DFT results

unimolecular rate theory on PBE0-D3(BJ) run on gaseous Ni(CO)4, 10 Pa in 100 Pa N2 (remark: the same calculation in ωB97M-V missed its lab check on main-group rates) finished: upper bound on the total one-step unimolecular decomposition rate constant, as log10(k/s⁻¹), at 100 °C = 1.1, upper bound on the total one-step unimolecular decomposition rate constant, as log10(k/s⁻¹), at 200 °C = 3.4, upper bound on the total one-step unimolecular decomposition rate constant, as log10(k/s⁻¹), at 300 °C = 4.7, upper bound on the total one-step unimolecular decomposition rate constant, as log10(k/s⁻¹), at 400 °C = 5.5, temperature at which the upper bound on the total single-step unimolecular decomposition rate constant reaches 0.01 s⁻¹ = 25 °C
LAK on r2SCAN geometries run on InGaZnO4 (R3m) with Hf on 6.25% of the Zn sites (7.7×10²⁰ cm⁻³), crystal with Ga and Zn in separate layers, periodic array of neutral dopants, at the undoped r2SCAN lattice, no spin-orbit coupling (remark: the same calculation in HSE06 missed its lab check) finished: computed change in Eg on adding as many electrons to the undoped host in jellium = 0.020 eV, increase in the absorption threshold energy on adding the same number of electrons to the undoped host in jellium = 1.433 eV, electron optical effective mass (undoped host, same electron concentration, jellium background) = 0.496 mₑ, intraband plasma frequency of the pure host at equal electron doping with a homogeneous neutralizing background = 2.06 eV
HSE06 on r2SCAN geometries run on Ga2O3 in the amorphous phase, O atom (bonded to 3 Ga; 3.94 Å from the defect) at interstitial H (charge +1; as a hydroxyl; nearest metals Ga at 2.5 Å, Ga at 2.6 Å, Ga at 2.9 Å, Ga at 3.0 Å and Ga at 3.3 Å) (remark: such values missed their lab check; a learned potential made the glass) finished: ¹⁷O QCC (C_Q) = 5.65 MHz
harmonic transition-state theory on r2SCAN+rVV10//rev-vdW-DF2 run on SiBr_ads → Br_ads + Si_ads on Si-precovered Mo(110), with 14.3 × 10^14 Si atoms/cm² already on the surface, A = 1.12 nm² (remark: the same calculation in rev-vdW-DF2 missed its lab check on clean surfaces' barriers; the surface itself rearranges; the layer rearranges into a higher form than its reference, and a lower one may exist; a lower path, on which other bonds change too, may exist) finished: log10 of the site-normalized backward rate constant in s⁻¹ at unit coverages, 300 °C = 3.3